Calculated properties

crystal	symmetry	case	method	remark	E_surf [J m⁻²]	measured
half-Heusler TaFeSb	-	(110)-oriented surface, 18.9 Å slab	PBE	doubtful	2.04	-
ordered Cd₀.₅Zn₀.₅S₀.₅Se₀.₅	#156	(11-20)-oriented surface, 4.1 Å slab	MACE-MPA-0 (machine-learned potential)	-	0.16	-
Pd-Cu compound Pd₃Cu	#139	(100)-oriented surface, 7.6 Å slab	LDA	doubtful: it includes the strain energy of another functional's geometry	2.10	-
ordered Hf₀.₇₅Ti₀.₂₅O₂	#71	(010)-oriented surface, 10.0 Å slab	MACE-MPA-0 (machine-learned potential)	-	0.85	-
Ta-W-Mo compound TaWMo	#42	(100)-oriented surface, 7.9 Å slab	PBE	doubtful: it includes the strain energy of another functional's geometry	3.47	-
Ag-Cu-Sn compound AgCu₂Sn	#63	(001)-oriented surface, 8.8 Å slab	PBEsol	-	0.94	-
SnGeTe2	Cm	(010) surface, 6.4 Å film	PBEsol	-	0.44	-
fluorite-type PtGa2	Fm-3m	(110) surface, 10.5 Å film	PBE	doubtful: it includes the strain energy of another functional's geometry	0.92	-
scheelite-type ZrSiO₄	-	(001)-oriented surface, 8.0 Å slab	LDA	doubtful: it includes the strain energy of another functional's geometry	1.40	-
Ni₆Ge₂P	#189	(10-10)-oriented surface, 5.3 Å slab	MACE-MPA-0 (machine-learned potential)	-	1.61	-
Li-Ga compound LiGa₃	#221	(111)-oriented surface, 9.3 Å slab	PBEsol	-	0.63	-
Fe2Co5	C2/m	(100) surface, 8.1 Å film	PBEsol	-	2.72	-
MgZn2O3	Imm2	(010) surface, 19.4 Å film	PBEsol	-	1.07	-
palladium nickel silicide PdNiSi₂	#31	(100)-oriented surface, 3.4 Å slab	r²SCAN	doubtful: it includes the strain energy of another functional's geometry	1.46	-
ordered PbS₀.₂₅Se₀.₂₅Te₀.₅	#12	(010)-oriented surface, 6.6 Å slab	PET-OMAD-S (machine-learned potential)	-	0.55	-
Pd-Ni compound Pd₂Ni₃	#71	(001)-oriented surface, 13.5 Å slab	MACE-MPA-0 (machine-learned potential)	-	1.61	-
Ni-Al compound NiAl	#166	(11-20)-oriented surface, 8.1 Å slab	PBEsol	-	1.93	-
titanium niobium silicide TiNbSi₄	#38	(010)-oriented surface, 5.3 Å slab	PBE	-	1.93	-
rock-salt VC	Fm-3m	(001) surface, 6.3 Å film	PET-MAD-S 1.6 (machine-learned potential)	-	1.27	VC (Fm-3m): mean surface energy = 1.35 J/m²
gallium phosphide GaP	-	(110)-oriented surface, 5.8 Å slab	rSCAN	doubtful: it includes the strain energy of another functional's geometry	0.96	surface energy = 1.9 J/m² (zinc-blende, (110) face)
Sb₃In₂	#164	(10-11)-oriented surface, 7.1 Å slab	PBE	-	0.23	-
PdAu	R-3m	(11-20) surface, 5.6 Å film	PBEsol	-	1.65	-
Pt-Ni compound PtNi₆	#12	(100)-oriented surface, 9.9 Å slab	LDA	-	2.98	-
ordered PbS₀.₅Se₀.₅	#166	(11-20)-oriented surface, 6.4 Å slab	PBE	doubtful: it includes the strain energy of another functional's geometry	0.51	-
wurtzite MgTe	-	(10-10)-oriented surface, 11.9 Å slab	LAK	doubtful: it includes the strain energy of another functional's geometry	0.38	-
ordered Mg₀.₅Zn₀.₅O	#166	(10-10)-oriented surface, 3.5 Å slab	PBE	-	1.40	-
MnHgSSe	#156	(11-20)-oriented surface, 8.3 Å slab	PBE	doubtful: it includes the strain energy of another functional's geometry	0.25	-
Ca₂NCl	#164	(11-20)-oriented surface, 7.2 Å slab	PBEsol	-	1.00	-
α-LiAlO2	R-3m	(11-20) surface, 4.2 Å film	PBE	doubtful: it includes the strain energy of another functional's geometry	2.14	-
Ru-Pt compound Ru₅Pt	#59	(010)-oriented surface, 12.9 Å slab	SevenNet-0 (machine-learned potential)	-	2.83	-
zirconium tin telluride ZrSnTe	#129	(100)-oriented surface, 6.2 Å slab	PBEsol	doubtful: it includes the strain energy of another functional's geometry	1.08	-
Fe-Ni compound Fe₅Ni	#65	(010)-oriented surface, 7.8 Å slab	PBEsol	-	2.75	-